First-principles data

r²SCAN run on Mo₂WTaSe₈ (space group P6̄m2, no. 187), +3% biaxial strain in the (0001) plane, other dimensions held finished: calculated bandgap energy = 0.00 eV
r²SCAN run on NiIr₂ (space group Pnma, no. 62) finished: cell volume per atom = 13.2 Å³ per atom
PBEsol run on SnCu₃Pd₄ (space group I4/mmm, no. 139) finished: N(E) within ~0.2 eV of E_F = 0.309 states/eV per atom
r²SCAN run on Au₃Pd₄V (space group Fmmm, no. 69), -2% biaxial strain in the (001) plane finished: cell volume per atom = 15.6 Å³ per atom
HSE06 run on Sn₂HfSiO₈ (space group Pmmn, no. 59) finished: calculated bandgap energy = 3.82 eV
r²SCAN run on InSiP (space group R3m, no. 160) finished: K_0 = 74 GPa
PBEsol run on MoP₂ (space group Cmc2₁, no. 36) finished: enthalpy of formation = -0.64 eV atom⁻¹
HSE06 run on ZnSr₂GeN (space group P2₁/m, no. 11) finished: K_0 = 49 GPa
PBEsol run on SnHg₄Se₂Te₃ (space group Imm2, no. 44) finished: cell volume per atom = 26.0 Å³ per atom
SevenNet-0 (machine-learned potential) run on MoCa₂O₅ (space group C2, no. 5) finished: arithmetic mean of the Voigt and Reuss shear moduli = 23.46 GPa, E_VRH = 63.28 GPa, Poisson's ratio (Hill) = 0.349, speed of sound (longitudinal, polycrystalline) = 5.443 km s⁻¹, speed of sound (shear waves, polycrystal) = 2.624 km s⁻¹, θ_D from elastic constants = 351.4 K
r²SCAN run on RuNiSmGe₂ (space group I4̄m2, no. 119) finished: calculated bandgap energy = 0.00 eV
vdW-DF-cx run on Ti2CoVSi2 (space group R3m) (remark: doubtful: it includes the strain energy of another functional's geometry) finished: enthalpy of formation = -0.51 eV atom⁻¹
r2SCAN+SOC run on ZnLiPtPd (space group I4/mmm, no. 139), on the lattice of PdPtAuZn finished: N(E) within ~0.2 eV of E_F = 0.300 states/eV per atom
PET-OMat-S (machine-learned potential) run on InPt₆Mn (space group P4/mmm, no. 123) finished: cell volume per atom = 15.8 Å³ per atom
HSE06 run on AgLi₃I₄ (space group Fmm2, no. 42) finished: lattice parameter a = 9.131 Å, b-axis lattice constant = 9.132 Å, cell length c = 12.90 Å, volumetric mass density = 3.930 g cm⁻³, ⟨d_NN⟩ = 2.782 Å
rMS-RPBEl run on Re3Pt (space group Pm-3m), on the lattice of Mn3Pt finished: N(E) within ~0.2 eV of E_F = 0.745 states/eV per atom, average Fermi velocity = 5.703 10⁵ m/s